Computed values

1. Ta4SrBaO12 (P2/m): HISS (remark: doubtful: the cell and its end members may not have kept one structure) ΔE_mix vs. Pbam BaTa2O6 and Pbam SrTa2O6 4.174 meV atom⁻¹